Computed values

We ran PBEsol on HSE06 geometries on Au on Hf's site in HfZrO4 (Pc) (polar orthorhombic phase, Hf and Zr in alternate (001) planes, charge 0, spin 1/2, about C1 symmetry, nucleus: Zr with 7 O at 2.02 to 2.26 Å, 2.13 Å from the atom with the most spin) (remark: not checked against measurements) and found that its CQ(⁹¹Zr) is -31.7 MHz.

We ran PBEsol on HSE06 geometries on the nitrogen-titanium pair (NO–TiZr) in monoclinic zirconia (P21/c) (charge 0, spin 1/2, on the O site with 3 Zr at a mean 2.09 Å, about C1 symmetry, nucleus: Zr with 6 O at 2.03 to 2.28 Å and 1 N at 2.24 Å, 2.24 Å from the atom with the most spin) (remark: not checked against measurements; this charge is never the stable one) and found that its CQ(⁹¹Zr) is -27.4 MHz.